Calculated properties

Compound & Space group & Functional & Result \\
\hline
zinc-blende Si₀.₅Ge₀.₅ & F4̄3m & GFN1-xTB (tight binding) & polycrystalline shear modulus in the Voigt-Reuss-Hill approximation 39.11 GPa; VRH Young's modulus 100.2 GPa; E − E(Cm) 1.63 meV/atom \\
rhombohedral ordered In₀.₅Al₀.₅Sb & R3m & DFT-PBE & polycrystalline shear modulus in the Voigt-Reuss-Hill approximation 23.49 GPa; VRH Young's modulus 59.40 GPa; elastic tensor component C11 77.22 GPa; elastic tensor component C12 26.74 GPa; elastic tensor component C13 22.01 GPa \\
trigonal Ba₃CdV₂O₉ & P3̄m1 & SevenNet-0 (machine-learned potential) & polycrystalline shear modulus in the Voigt-Reuss-Hill approximation 45.69 GPa; VRH Young's modulus 121.0 GPa; elastic tensor component C11 189.0 GPa; elastic tensor component C12 90.79 GPa; elastic tensor component C13 77.50 GPa; elastic tensor component C33 164.7 GPa \\
monoclinic YInB₂N₄ & P2/m & PET-MAD-S 1.6 (machine-learned potential) & polycrystalline shear modulus in the Voigt-Reuss-Hill approximation 35.20 GPa; VRH Young's modulus 96.47 GPa \\